Na2LiSb [F-43m]; DFT-PBEsol; computed band gap Eg: 0.72 eV
TiNbCu [#129]; DFT-PBEsol; electrical resistivity at 300 K: 23.9 μΩ cm
BaCu3 [#166]; DFT-PBEsol; ρph(300 K) in the ab plane: 17.59 μΩ cm; c-axis resistivity due to electron-phonon scattering at 300 K: 64.61 μΩ cm; dimensionless electron–phonon coupling λel-ph: 0.336; 300 K electron mean free path: 7.862 nm
Ba2CdS3 [#71]; PBEsol+SOC; computed band gap Eg: 1.68 eV